1. Cs2Pb2IBr5 (space group No. 8): HSE06 (remark: doubtful: it includes the strain energy of another functional's geometry) mixing enthalpy with respect to Cmcm CsPbI3 and Cmcm CsPbBr3 -1.086 meV/atom